LDA predicts that Zn$_{2}$PBr [R3m] has a wavenumber of the lowest-lying optical phonon at the Brillouin zone centre (negative if imaginary) of 47.82 1/cm. PET-OMat-S (machine-learned potential) predicts that B6PSb5 [P3m1] has a wavenumber of the lowest-lying optical phonon at the Brillouin zone centre (negative if imaginary) of 58.82 1/cm. SevenNet-0 (machine-learned potential) gives CoHf2 [Fm-3m] a wavenumber of the lowest-lying optical phonon at the Brillouin zone centre (negative if imaginary) of 93.24 1/cm. SevenNet-l3i5 (machine-learned potential) gives Pb$_{2}$RuNbO$_{6}$ [P4/mmm] a wavenumber of the lowest-lying optical phonon at the Brillouin zone centre (negative if imaginary) of -82.93 1/cm. MACE-MPA-0 (machine-learned potential) gives MgAl3 [Cmmm] a wavenumber of the lowest-lying optical phonon at the Brillouin zone centre (negative if imaginary) of 89.10 1/cm. PET-OMat-S (machine-learned potential) predicts that NaGa4 [I4/mmm] (+1% uniaxial strain along [001], other dimensions held) has a wavenumber of the lowest-lying optical phonon at the Brillouin zone centre (negative if imaginary) of 57.67 1/cm. optB88-vdW predicts that MnCoAlSi [F$\bar{4}$3m] has a wavenumber of the lowest-lying optical phonon at the Brillouin zone centre (negative if imaginary) of 234.4 1/cm. GGA-PBEsol gives InAlSb$_{2}$ [R3m] (ε$_{biax}$ = +1.5% in the (0001) plane) a wavenumber of the lowest-lying optical phonon at the Brillouin zone centre (negative if imaginary) of 39.00 1/cm.